W5Si3 (I4/mcm) (0.2 at.% excess W) was studied in r2SCAN + transition-state theory with r2SCAN vibrations (remark: this method missed its lab check on diffusion in compounds; leaves out a mechanism that could be faster; a lower path may exist), where its Arrhenius activation energy of the basal-plane mass-transport diffusion coefficient of W (not the tracer coefficient) at 300 °C equals 5.21 eV, its log10[D_W (cm² s⁻¹)] for net mass transport, not tracer diffusion, at 100 °C, ⊥ c equals -69.9, its log10[D_W (cm² s⁻¹)] for net mass transport, not tracer diffusion, at 300 °C, ⊥ c equals -45.4, its log10[D_W (cm² s⁻¹)] for net mass transport, not tracer diffusion, at 400 °C, ⊥ c equals -38.6, its pre-exponential factor of the net-transport (non-tracer) diffusion coefficient of W in the basal plane equals 3 cm²/s and its activation volume for net-transport (non-tracer) diffusion of W in the basal plane equals 1.37 atomic volumes.